A Hg-on-Si substitution (HgSi) in 4H-SiC (P6_3mc) (4H polytype, charge 0, spin 1, on the hexagonal site of Si, about Cs symmetry, nucleus: Si with 4 C at 1.84 to 1.88 Å, 1.84 Å from the atom with the most spin) was studied in HSE06, where its net spin on the atom (in its Voronoi cell) equals 0.000 electrons, its net s spin on the atom (in its PAW sphere) equals -0.003 electrons, its net p spin on the atom (in its PAW sphere) equals -0.006 electrons and its net d spin on the atom (in its PAW sphere) equals 0.007 electrons.
Within HSE06, a Ti-on-Hf substitution paired with a Ba-on-Hf substitution (TiHf–BaHf) in m-HfO2 (charge -3, spin 1/2, about C1 symmetry, nucleus: Hf with 7 O at 2.03 to 2.26 Å, 3.34 Å from the atom with the most spin) is found to have a net spin on the atom (in its Voronoi cell) of 0.003 electrons and a net d spin on the atom (in its PAW sphere) of 0.003 electrons.
Ga on Si's site next to S on Si's site in diamond cubic Si (Fd-3m) (charge 0, spin 1/2, about C3v symmetry, nucleus: Si with 4 Si at 2.36 to 2.37 Å, 5.88 Å from the atom with the most spin, mean of 6 alike) was studied in HSE06 (remark: probably depends on the cell's size), where its net spin on the atom (in its Voronoi cell) equals 0.008 electrons, its net s spin on the atom (in its PAW sphere) equals 0.002 electrons and its net p spin on the atom (in its PAW sphere) equals 0.001 electrons.
Within DD-PBE0 on HSE06 geometries, a Ta-on-Zr substitution paired with a Sc-on-Zr substitution (TaZr–ScZr) in baddeleyite (ZrO2) (charge +1, spin 1/2, about C1 symmetry, nucleus: Ta with 7 O at 1.94 to 2.22 Å, part of the defect, 4.83 Å from the atom with the most spin) is found to have a net spin on the atom (in its Voronoi cell) of 0.000 electrons.
Within DD-PBE0 on HSE06 geometries, Ga on Hf's site next to Ta on Hf's site in HfZrO4 (Pc) (polar orthorhombic phase, Hf and Zr in alternate (001) planes, charge +1, spin 1/2, about C1 symmetry, nucleus: Ta with 7 O at 1.92 to 2.27 Å, part of the defect, 4.22 Å from the atom with the most spin) (remark: a lower, rearranged state exists) is found to have a net spin on the atom (in its Voronoi cell) of 0.000 electrons.